First-principles data

Calculations on Sc₂WAl₃ (space group R-3m, no. 166) with GGA-PBEsol yield a fully quasi-harmonic average linear thermal expansivity at 300 K using the PBEsol functional of 9.4 ×10⁻⁶ K⁻¹ and a PBEsol share of the thermal expansion from γ > 0 modes offset by γ < 0 modes at 300 K of 0.00 %.